rev-vdW-DF2 predicts that CCCH₂CC(O)O adsorbed on the Ir(100) surface (remark: this method missed its lab check) has a formation energy E_f with respect to gaseous CH₄, H₂O and H₂ of 5.52 eV.

rev-vdW-DF2 predicts that Ni(CH2CHCH2)Cp adsorbed on Si-terminated NiSi2(111) precovered with 5.2 CH3 per nm² (cell cross-section 1.15 nm^2) (remark: this method missed its lab check on clean surfaces) has a formation energy relative to gaseous Ni(CH2CHCH2)Cp of -0.72 eV and a ΔΔE_ads vs. clean surface (positive = weaker binding) of 1.00 eV.

RPBE//rev-vdW-DF2 gives O(ads) on Mo(110) precovered with acac (C5H7O2) at 2.3 ligands/nm² (1.75 nm² cell, acac: acetylacetonate) (remark: the same calculation in rev-vdW-DF2 missed its lab check on clean surfaces; the layer has a lower arrangement that the search missed) a formation energy relative to H₂O(g) and H₂(g) of -1.24 eV.

hybrid DFT (HSE06) predicts that oxygen interstitial (O_i) in amorphous In-Ga oxide with In:Ga = 1:2 (site whose q = 0 relaxed structure is a peroxide, Ga–O distances 1.91 and 1.94 Å to one O and 1.99 and 2.03 Å to its partner, n-type limit with EF at the CBM, ½O₂ reservoir) (remark: a learned potential made the glass; not checked against measurements, and a related check on crystals missed; one site in one model; includes a lasting rearrangement of the glass) has an energy required to form the defect in charge state -2 of -1.16 eV.